KW7Si6N18 (No. 12) by r2SCAN (remark: the magnetic order is undecided) => largest atomic moment 0.38 μB, magnetisation 0.03 T, size of the spin polarisation at Fermi level 65 %, lead of parallel spins over the best other order 0.0 meV per magnetic atom
CuO2 (Pnnm) by r2SCAN+U+rVV10 => largest atomic moment 0.62 μB, magnetisation 0.00 T, lead of parallel spins over the best other order -44 meV per magnetic atom
Fe7Ge4 (No. 63) by r2SCAN (remark: the magnetic order is undecided) => largest atomic moment 2.80 μB, magnetisation 1.03 T, size of the spin polarisation at Fermi level 60 %, lead of parallel spins over the best other order -1 meV per magnetic atom
CsSr4N8 (Fmmm) by r2SCAN+rVV10 => largest atomic moment 0.25 μB, magnetisation 0.00 T, size of the spin polarisation at Fermi level 0.00 %
Fe4CoAs2Se2 (No. 8) by r2SCAN => largest atomic moment 3.07 μB, magnetisation 1.04 T, size of the spin polarisation at Fermi level 57 %, lead of parallel spins over the best other order 14 meV per magnetic atom
Cu3MgO4 (P42/m) by r2SCAN+U => largest atomic moment 0.60 μB, magnetisation 0.00 T, lead of parallel spins over the best other order -71 meV per magnetic atom
Fe3Al3Si2 (P-1) by r2SCAN => largest atomic moment 1.33 μB, magnetisation 0.00 T, size of the spin polarisation at Fermi level 0.00 %, lead of parallel spins over the best other order -12 meV per magnetic atom
TiMnFe4Si2 (No. 166) by r2SCAN => largest atomic moment 2.84 μB, magnetisation 0.40 T, size of the spin polarisation at Fermi level 100 %, lead of parallel spins over the best other order 7 meV per magnetic atom